formula; space group; case; functional; density of states N(E) averaged over approximately EF ± 0.4 eV [states/eV per atom]
NbMoS4; R3m; neutral S interstitial, 24-atom cell; vdW-DF-cx; 0.208